First-principles data

HSE06 run on gallium nitride (GaN), Al–Ca defect pair (AlGa–CaGa), charge 0, spin 1/2, about C1 symmetry, nucleus: Ga with 4 N at 1.92 to 1.98 Å, 1.98 Å from the atom with the most spin (remark: the isotropic part lacks core polarization) finished: ⁶⁹Ga A-tensor eigenvalue of least magnitude = -79.4 MHz, middle principal value of A(⁶⁹Ga) by magnitude = -83.2 MHz, principal value of A(⁶⁹Ga) with the greatest magnitude = -87.3 MHz